Computed values

AgAl [P4/mmm], (100) surface, 10.0 Å film; DFT (r2SCAN); specific surface energy 1.0 J/m2
(010) orthorhombic Al2NiPd6 surface [Fmmm], film 10.3 angstroms in thickness; rev-vdW-DF2 (remark: doubtful: it includes the strain energy of another functional's geometry); specific surface energy 1.7 J/m2
(110) tetragonal BiMg2Pd surface [P4/mmm], film 4.6 angstroms in thickness; DFT-LDA (remark: doubtful: it includes the strain energy of another functional's geometry); specific surface energy 0.8 J/m2
(100) tetragonal Ag2CdS4Si surface [I-42m], film 13.8 angstroms in thickness; hybrid DFT (HSE06); specific surface energy 0.7 J/m2
(010) monoclinic SnY2Zn surface [P21/m], film 8.4 angstroms in thickness; DFT (r2SCAN); specific surface energy 1.1 J/m2
(110) tetragonal CoPt2 surface [I41/amd], film 5.4 angstroms in thickness; DFT (PBEsol); specific surface energy 2.4 J/m2
(010) orthorhombic Ag5AuZn6 surface [Cmmm], film 19.7 angstroms in thickness; PET-OMat-S (machine-learned potential); specific surface energy 0.7 J/m2
(11-20) hexagonal AuGaZr surface [P-6m2], film 4.3 angstroms in thickness; PET-MAD-S 1.6 (machine-learned potential); specific surface energy 1.5 J/m2
WMoIrAg [Pmma], (001) surface, 9.8 Å film; hybrid DFT (HSE06) (remark: doubtful: it includes the strain energy of another functional's geometry); specific surface energy 3.1 J/m2
(110) cubic LaO6OsRb2 surface [Fm-3m], film 9.0 angstroms in thickness; optB88-vdW (remark: doubtful: it includes the strain energy of another functional's geometry); specific surface energy 1.0 J/m2
(100) monoclinic AsAuO3 surface [C2/m], film 4.8 angstroms in thickness; DFT-LDA (remark: doubtful: it includes the strain energy of another functional's geometry); specific surface energy 0.9 J/m2
(100) tetragonal InMgZr2 surface [I4/mmm], film 10.9 angstroms in thickness; hybrid DFT (HSE06) (remark: doubtful: it includes the strain energy of another functional's geometry); specific surface energy 1.5 J/m2